Calculated properties

Q: What does HSE06-D3(BJ)//r2SCAN+rVV10 with a CCSD(T) cluster correction give for the etch step (*O)2SiF2 + CF4(g) → (*O)SiF3 + *OCF3 (CF4 breaking the Si-O back bond; once the site has reacted with 1 HF) on amorphous SiO2 with 4.1 OH per nm² (at the Si that starts bonded to F at 1.57, F at 1.58, O at 1.60 and O at 1.61 Å, whose 1.61 Å bond breaks, 1.45 nm² cell) (remark: not checked against measurements; one patch of a glass that a learned potential made; one site of one small amorphous model; the surface is metastable, as it has a lower form)?
A: The E_ads of the reactant (negative if bound) is -0.21 eV and the reaction energy from separated reactants to product is -0.32 eV.

Task: estimate the RPBE//r2SCAN+rVV10 result for the reaction Si2H6(g) → SiH3* + SiH3* (dissociative adsorption; the two halves go to facing atoms of two dimer rows) at whichever two nearby dimer atoms give the lowest path (bare Si and bare Si) on clean Si(001)-2×1, strained by −3.0% in its plane (2.22 nm² cell) (remark: not checked against measurements).
Answer: reactant adsorption energy (negative if bound) 0.11 eV and reaction energy relative to the separated reactants, product at the best site found -1.67 eV

Q: What does rev-vdW-DF2//r2SCAN+rVV10 give for the reaction AsH3(g) → AsH2* + H* (dissociative adsorption) at the two atoms of one dimer (bare Si and bare Si) on bare Si(001)-2×1 surface with one Ge atom occupying the closest equivalent top-layer position that has no bond to the site (2.36 nm² simulation cell) (remark: not checked against measurements)?
A: The reactant adsorption energy (negative if bound) is -0.83 eV and the reaction energy relative to the separated reactants is -2.26 eV.

Task: estimate the RPBE//r2SCAN+rVV10 result for the reaction S-H* + Hf(NMe2)4 → S-Hf(NMe2)3* + HNMe2 (first ligand exchange) on Ge(100)-(2×1) with one SH and one H per dimer, all SH on the same side of the dimer row (1.28 nm² simulation cell) (remark: not checked against measurements; the reference surface relaxed to a lower form).
Answer: reactant adsorption energy (negative if bound) 0.59 eV, E_rxn (separated products vs. separated reactants) -0.35 eV, energy change from separated reactants to products still adsorbed on the surface 0.19 eV and desorption energy of the volatile product -0.54 eV

Q: What does HSE06-D3(BJ)//r2SCAN+rVV10 give for the ligand transfer O* + NbCl5 → O-NbCl4* + Cl*, which hands Cl to a top Hf atom (originally bonded to 6 O) on clean m-HfO2(-111) (in-plane supercell area: 1.31 nm2) (remark: not checked against measurements)?
A: The reactant adsorption energy before reaction (negative means binding) is -3.70 eV, the reaction energy from the separated reactants to the product is -4.04 eV and the reaction energy relative to the separated reactants, at the most favorable site found is -4.20 eV.

Q: What does r2SCAN+rVV10 give for the reaction PH3(g) → PH2* + H* (dissociative adsorption) at the two atoms of one dimer (bare Si and bare Si) on clean Si(001)-2×1, with one Ga atom in the nearest like top site that isn't bonded to the site (2.36 nm² cell) (remark: not checked against measurements; the adsorbed state is at another site)?
A: The reactant adsorption energy (negative if bound) is -1.30 eV.